First-principles data

r²SCAN predicts that an In atom (bonded to 5 O; to 6 O without the defect; 2.97 Å from the defect) at interstitial H (charge +1; as a hydroxyl; nearest metals In at 2.8 Å, Zn at 2.9 Å, In at 3.0 Å, Zn at 3.0 Å and In at 3.1 Å) in amorphous InGaZnO4 with a low mass density of 5.24 g cm⁻³ (remark: not checked against measurements; a learned potential made the glass; includes a lasting rearrangement of the glass; without the cell's charged background, about 0.2 eV higher per unit of positive charge; with the core hole its sign may differ) has an initial-state indium 1s core-electron binding energy minus its mean value in the film without defects of 0.20 eV and an initial-state chemical shift of the In 1s XPS binding energy from the same atom's defect-free value of 0.30 eV.